DFT results

compound; symmetry; theory; 5s-projected local density of states at the Fermi level per eV per tin atom; 5p-projected local density of states at the Fermi level per eV per tin atom
SnMg7; #187; r²SCAN; 0.046; 0.60